First-principles data

H₂O₂-induced Ge–Ge bond oxidation in a GeHF₂-GeH₃ cluster modeling elemental Ge under aqueous conditions, 3 extra explicit H2O, [etchant] = 1 M, multistep oxidation pathway by LC-ωPBE-D3(BJ)/SMD//B3LYP-D4 (remark: this method missed its lab check) => Gibbs free energy of association of the separated reactants into the reactant complex at 25 °C 28.1 kJ mol⁻¹, G(TS1) − ΣG(isolated reactants) at 25 °C (Ge–O bond formation and 2 H transfers) 63.6 kJ mol⁻¹, free energy of the adduct intermediate relative to the isolated reactants at 25 °C 49.9 kJ mol⁻¹, second transition-state free energy at 25 °C for germanium–oxygen bond formation with hydrogen transfer and cleavage of the Ge–Ge and O–O bonds, referenced to infinitely separated reactants 140.4 kJ mol⁻¹, Gibbs free energy of the product complex relative to the separated reactants at 25 °C -351.3 kJ mol⁻¹
NH₃-mediated hydrolytic cleavage of the Si–Si bond of the silicon model cluster Si(SiH₃)(OH)₂-SiH₃ in water, 3 extra explicit H2O, [etchant] = 1 M, associative pathway by PBE0-D3(BJ)/SMD//B3LYP-D4 (remark: this method missed its lab check) => Gibbs free energy of association of the separated reactants into the reactant complex at 25 °C 5.9 kJ mol⁻¹, G_rel of the Si–O bond-forming, H-transfer transition state TS1 (25 °C, zero at separated reactants) 48.3 kJ mol⁻¹, free energy of the adduct intermediate relative to the isolated reactants at 25 °C 41.7 kJ mol⁻¹, Gibbs free energy of the product complex relative to the separated reactants at 25 °C -74.6 kJ mol⁻¹
the aqueous cleavage of the Si-N bond of Si(NH2)2F-NHSiH3 (a cluster model of silicon nitride) by H2O2 (keeping its O-O bond), 3 further explicit waters, etchant at 1 mol/L, associative path by ωB97M-V/C-PCM//B3LYP-D4 (remark: this method missed its lab check) => Gibbs free energy of association of the separated reactants into the reactant complex at 25 °C 22.6 kJ mol⁻¹, Gibbs free energy of the first transition state (Si-O bond formation) relative to the separated reactants at 25 °C 49.6 kJ mol⁻¹, ΔG(INT1, adduct) at 25 °C relative to separated reactants 35.6 kJ mol⁻¹, free energy of intermediate 2 (an adduct) with respect to the isolated reactants at 25 °C 64.3 kJ mol⁻¹, Gibbs free energy of the third intermediate (adduct) relative to the separated reactants at 25 °C -14.0 kJ mol⁻¹, G_rel of the 4th intermediate (adduct, 25 °C, separated reactants as reference) 11.5 kJ mol⁻¹
the aqueous cleavage of the Si-O bond of Si(CH3)3-OSiH3 (a cluster model of a low-k organosilicate) by HF with acetic acid, 3 further explicit waters, etchant at 1 mol/L, its parts already together, direct path with no adduct by ωB97M-V/C-PCM//B3LYP-D4 (remark: this method missed its lab check) => Gibbs free energy of association of the separated reactants into the reactant complex at 25 °C 38.5 kJ mol⁻¹, Gibbs energy of activation Δ‡G with respect to the separate reactants (Si-F forms as Si-O breaks, transfer of 2 H, T = 25 °C) 108.7 kJ mol⁻¹, Gibbs free energy of the product complex relative to the separated reactants at 25 °C 22.2 kJ mol⁻¹
the aqueous cleavage of the Si-N bond of SiF3-N(SiH3)2 (a cluster model of silicon nitride) by OH⁻ with N(CH3)4⁺, 3 further explicit waters, etchant at 1 mol/L, its parts already together, associative path by ωB97M-V/SMD//B3LYP-D4 (remark: this method missed its lab check) => Gibbs free energy of association of the separated reactants into the reactant complex at 25 °C 23.8 kJ mol⁻¹, free energy of the adduct intermediate relative to the isolated reactants at 25 °C -87.3 kJ mol⁻¹, Gibbs free energy of TS2 (Si–N bond cleavage with 2 H transfers) relative to the separated reactants at 25 °C -1.2 kJ mol⁻¹, Gibbs free energy of the product complex relative to the separated reactants at 25 °C -108.4 kJ mol⁻¹
aqueous cleavage of the Si-C bond of Si(OH)3-CH2OH (a cluster model of a low-k film, as made or after a plasma) by OH⁻, 3 extra explicit H2O, [etchant] = 1 M, associative pathway by DLPNO-CCSD(T)/CBS//B3LYP-D4 plus ωB97M-V/SMD solvation (remark: this method missed its lab check) => Gibbs free energy of association of the separated reactants into the reactant complex at 25 °C -8.5 kJ mol⁻¹, Gibbs free energy of the first transition state (Si-O bond formation) relative to the separated reactants at 25 °C 40.3 kJ mol⁻¹, free energy of the adduct intermediate relative to the isolated reactants at 25 °C 7.0 kJ mol⁻¹, ΔG‡(TS2) with respect to the separated reactants for Si–C scission with H transfer at 25 °C 105.0 kJ mol⁻¹, Gibbs free energy of the product complex relative to the separated reactants at 25 °C -125.4 kJ mol⁻¹
aqueous GeH(SiH₃)(OH)-SiH₃ + HF₂⁻ reaction (Ge–Si cleavage, SiGe cluster model), with 3 extra water molecules treated explicitly, 1 mol L⁻¹ etchant, direct pathway involving no adduct by ωB97M-V/SMD//B3LYP-D4 (remark: this method missed its lab check) => Gibbs free energy of association of the separated reactants into the reactant complex at 25 °C 18.8 kJ mol⁻¹, free-energy barrier from the separated reactants for Ge–F bond formation and Ge–Si bond cleavage with hydrogen transfer at 25 °C 139.2 kJ mol⁻¹, Gibbs free energy of the product complex relative to the separated reactants at 25 °C -15.8 kJ mol⁻¹
Si-N cleavage reaction in the SiN_x wet etch by aqueous H₃PO₄ (model cluster Si(NH₂)(OH)₂-N(SiH₃)₂), 3 extra explicit H2O, [etchant] = 1 M, associative pathway by ωB97M-V/SMD//B3LYP-D4 (remark: this method missed its lab check) => Gibbs free energy of association of the separated reactants into the reactant complex at 25 °C -5.4 kJ mol⁻¹, Gibbs free energy of the first transition state (Si-O bond formation) relative to the separated reactants at 25 °C 2.4 kJ mol⁻¹, ΔG(INT1, adduct) at 25 °C relative to separated reactants -21.5 kJ mol⁻¹, Gibbs free energy of the second transition state (H transfer) relative to the separated reactants at 25 °C 26.4 kJ mol⁻¹, free energy of intermediate 2 (an adduct) with respect to the isolated reactants at 25 °C -4.3 kJ mol⁻¹, Gibbs energy ΔG of the Si–N bond-breaking transition state TS3 at 25 °C referenced to infinitely separated reactants 4.8 kJ mol⁻¹
aqueous-phase reaction of H2O with Si(SiH₃)₂(OH)-SiH₃ (Si cluster model) that breaks the Si-Si bond, 1 further explicit water, in pure water, direct path with no adduct by LC-ωPBE-D3(BJ)/SMD//B3LYP-D4 (remark: this method missed its lab check) => Gibbs free energy of association of the separated reactants into the reactant complex at 25 °C 13.1 kJ mol⁻¹, Gibbs energy of the transition state relative to the separated reactants (Si-O forms, Si-Si breaks and H transfer, 25 °C) 143.9 kJ/mol, Gibbs free energy of the product complex relative to the separated reactants at 25 °C -59.5 kJ mol⁻¹
the aqueous cleavage of the Si-C bond of SiF3-CH3 (a cluster model of a low-k organosilicate) by water, 3 further explicit waters, in pure water, associative path by ωB97M-V/SMD//B3LYP-D4 (remark: this method missed its lab check) => Gibbs free energy of association of the separated reactants into the reactant complex at 25 °C 22.9 kJ mol⁻¹, Gibbs free energy of the first transition state (Si-O bond formation) relative to the separated reactants at 25 °C 32.7 kJ mol⁻¹, free energy of the adduct intermediate relative to the isolated reactants at 25 °C 29.6 kJ mol⁻¹, ΔG(TS2) vs. separated reactants (Si–C scission, 2 H transfers, 25 °C) 152.8 kJ mol⁻¹, Gibbs free energy of the product complex relative to the separated reactants at 25 °C -55.6 kJ mol⁻¹
the aqueous cleavage of the Ge-O bond of GeCl(OH)2-OGeH3 (a cluster model of GeO2) by HCl, 3 further explicit waters, etchant at 1 mol/L, its parts already together, associative path by r2SCAN-D4/SMD//B3LYP-D4 (remark: this method missed its lab check) => Gibbs free energy of association of the separated reactants into the reactant complex at 25 °C 9.3 kJ mol⁻¹, Gibbs free energy of the first transition state (Ge-Cl bond formation) relative to the separated reactants at 25 °C 31.7 kJ mol⁻¹, ΔG(INT1, adduct) at 25 °C relative to separated reactants 22.1 kJ mol⁻¹, free energy of intermediate 2 (an adduct) with respect to the isolated reactants at 25 °C 18.9 kJ mol⁻¹, Gibbs energy ΔG of the Ge–O bond-breaking transition state TS3 at 25 °C referenced to infinitely separated reactants 35.6 kJ mol⁻¹, Gibbs free energy of the product complex relative to the separated reactants at 25 °C 16.5 kJ mol⁻¹
the aqueous cleavage of the Si-Cl bond of Si(OH)3-Cl by acid hydrolysis with H3O⁺, 3 further explicit waters, etchant at 1 mol/L, associative path by ωB97M-V/SMD//B3LYP-D4 (remark: this method missed its lab check; probably too high, as the hydronium must stay beside the bond) => Gibbs free energy of association of the separated reactants into the reactant complex at 25 °C 32.2 kJ mol⁻¹, Gibbs free energy of the first transition state (Si-O bond formation) relative to the separated reactants at 25 °C 64.6 kJ mol⁻¹, free energy of the adduct intermediate relative to the isolated reactants at 25 °C 56.7 kJ mol⁻¹, ΔG‡ of the second TS (Si–Cl scission with H transfer, 25 °C) measured from the separated reactants 57.4 kJ mol⁻¹, Gibbs free energy of the product complex relative to the separated reactants at 25 °C 28.2 kJ mol⁻¹